formula	symmetry	case	theory	remark	result
Ta at the coincidence interface of Cu(111) with Ta-terminated WC-type TaN(0001)	-	one solute atom per 0.66 nm², matched at 4:3 surface cells, rotated by 30°, TaN strained by -0.6% and -0.6%	r²SCAN	not checked against measurements; an idealized interface, with no sites tried inside the TaN; the host has moments that may be an artifact; the conductor would break within itself first	free-surface segregation energy in copper, solute on the Cu fracture surface, referenced to a bulk substitutional site (negative if bound) -0.04 eV
amorphous InGaZnO4	-	In atom (bonded to 5 O; 2.51 Å from the defect) at interstitial H (charge -1; as a hydroxyl; nearest metals In at 2.5 Å, Ga at 2.6 Å, Ga at 2.7 Å, In at 2.8 Å and Ga at 2.9 Å)	r²SCAN	not checked against measurements; a learned potential made the glass; metals trap two of the electrons, and in HSE06 such forms are almost never as stable as charge +1; without the cell's charged background, about 0.2 eV higher per unit of positive charge; with the core hole its sign may differ	initial-state In 1s core-level shift (CLS) from the mean In binding energy in the defect-free film 0.81 eV; initial-state chemical shift of the In 1s XPS binding energy from the same atom's defect-free value 0.39 eV
bare, unpassivated (10-10) GaN	-	intact adsorbed EtOH, coverage 1.01 per nm²	r2SCAN on r2SCAN+rVV10 geometries	at best metastable, as a reacted form is lower	vacuum level (VL) shift due to the adsorbate, referenced to the adsorbate-free surface -0.54 eV
polar orthorhombic (Pca21) HfO₂ with Lu on 6.25% of the cation sites and compensating vacancies on 1.56% of the O sites	-	stress-free, one quasi-random Hf30Lu2O63 cell	HSE	not checked against measurements	bulk modulus K (VRH) 214 GPa; shear modulus (Voigt–Reuss–Hill average) 110 GPa
Si₃N₄(0001) (β phase, NH₂: 6.0 nm⁻², NH: 6.0 nm⁻²)	-	surface Si atom (bonded to 3 N, and to Si of the adsorbate; 1.4 Å below the adsorbate-free surface's top heavy atom) beside reacted SiCl2 (turned into Cl2H2NSi (with NH2 from the slab, on Si)), coverage 0.67 per nm²	HSE06 ΔSCF on r2SCAN+rVV10 geometries	its lab check passed, but had no case like this; other products may be lower	Si 2p3/2 XPS binding energy referred to the vacuum level of the surface before adsorption and calibrated to a single measured peak 104.60 eV; binding energy offset of the silicon 2p3/2 photoemission peak from the substrate's own peak -0.08 eV
free-standing ZrO₂ slab (parent phase: polar orthorhombic Pca21, orientation: (101), cation layers: 8)	-	polar axis c, with 3 HF taken up on each face per 37 Å² cell	one-shot HSE06 on r2SCAN+rVV10 orbitals and geometries	not checked against measurements; it may have no barrier to the lower form; sensitive to the arrangement of H; only metastable; the k-mesh can miss a band edge	electron affinity χ of the positively poled surface, referenced to the bulk conduction band minimum 0.90 eV; χ (bulk CBM, P⁻ surface) 3.12 eV
neutral F atom interacting with a neutral Ar atom in vacuum	-	lowest electronic state found, positive if the Ar end is positive	scalar-relativistic r2SCAN	-	dipole moment at a separation of 2.4 Å 0.92 D
Al3 V1	I4/mmm	aluminum vacancy defect (Va_Al), site of multiplicity 2 and symmetry 4/mmm, D022 structure	RPBE + dilute-defect thermodynamics with r2SCAN vibrations	the same calculation in r2SCAN missed its lab check on diffusion in compounds	log10 c_eq (per lattice site) at 400 °C, stoichiometric composition -11.8; base-10 logarithm of the equilibrium number of defects per lattice site at 400 °C in off-stoichiometric material with 0.2 at.% excess aluminum -13.7; base-10 logarithm of the equilibrium number of defects per lattice site at 400 °C in off-stoichiometric material with 0.2 at.% excess vanadium -10.4
fragmentation of gaseous HfF₂(NH₃)⁺ to HfF(NH₃)⁺ and a neutral F atom	-	-	ωB97M-V//ωB97X-D3(BJ)	not checked against measurements; spin-contaminated	dissociation energy (T = 0 K) 6.55 eV
amorphous Al₂O₃ with a surface fluorine density of 7.2 nm⁻²	-	In atom (bonded to 3 C, and to F of the surface) of intact adsorbed InMe3, coverage 0.90 per nm²	HSE06 ΔSCF on r2SCAN+rVV10 geometries	its lab check passed, but had no case like this; one small patch, and a learned potential made the glass; the surface is metastable, as it has a lower form; its calibration, in a metal, may not carry over; at best metastable, as a reacted form is lower; a bond of the surface opens	In 3d5/2 XPS binding energy referred to the vacuum level of the surface before adsorption and calibrated to a single measured peak 452.14 eV
t-PbTi₀.₈₃₃Zr₀.₁₆₇O₃, 180° domain wall, (100) wall plane	-	one random arrangement of 180 sites	HSE06 on r2SCAN+rVV10 geometries	not checked against measurements; the walls aren't all flat; may not be converged with the cell's length	average activation energy per unit wall area for moving a flat domain wall by one step 94 mJ/m²
α-quartz SiO₂	-	nitrogen–copper defect pair (N_O–Cuᵢ), charge -1, spin 1/2, about C1 symmetry, nucleus: N with 2 Si at 1.64 Å and 1 Cu at 1.90 Å, part of the defect, 1.9 Å from the atom with the most spin	r2SCAN on HSE06 geometries	this charge is never the stable one	¹⁴N quadrupole coupling constant e²qQ/h -1.41 MHz; site spin magnetisation (Voronoi-cell integration) 0.036 electrons